| Crystal | Case | Functional | Remark | Core-level W 4f7/2 binding energy (from the Fermi level, calibrated to one measured line) [eV] | Core-level W 4f7/2 binding-energy shift (relative to the substrate's own line) [eV] | Initial-state part of the W 4f7/2 shift (relative to the substrate's own line) [eV] | Final-state (screening) part of the W 4f7/2 shift (relative to the substrate's own line) [eV] |
|---|---|---|---|---|---|---|---|
| bare W(110) | surface W atom (bonded to H and 10 W, and to B of the adsorbate; level with the adsorbate-free surface's top heavy atom; one of 3 alike) beside the adsorbed product of the step BH3 → BH2* + H*, coverage 0.88 per nm² | r2SCAN ΔSCF on r2SCAN+rVV10 geometries | its lab check passed, but had no case like this; the product may have lower forms | 31.30 | -0.09 | 0.00 | -0.09 |